crystal & case & theory & remark & result \\
\hline
oxygen vacancy near the Al$_2$O$_3$/Si(001) interface & 1.4 Å into the amorphous Al2O3 from interface 1, the upper (001) face of Si against Al2O3, at a site bonded to 2 Al + 1 Si, Fermi level at the VBM of Si, against O2 molecules & r²SCAN & one site in one model; a nearby site is lower; a lower state of another sort isn't counted; not checked against measurements & formation energy (charge 0) 5.71 eV \\
α-cristobalite SiO2(101) with 4.9 single silanols per nm² & reaction O-AlMe2* + N2O → O-AlMe(OMe)* + N2 (oxidant's insertion; following O-H* + AlMe3 → O-AlMe2* + CH4; the grafted Al is bonded to one O and one OH of the surface), 1.63 nm² cell & HSE06-D3(BJ)//r2SCAN+rVV10 & not checked against measurements & adsorption energy before reaction (negative if bound) -0.30 eV; reaction energy (from the separated reactants to the separated products) -3.65 eV; reaction energy (from the separated reactants to the adsorbed products, before desorption) -3.79 eV; desorption energy of the gaseous product 0.14 eV \\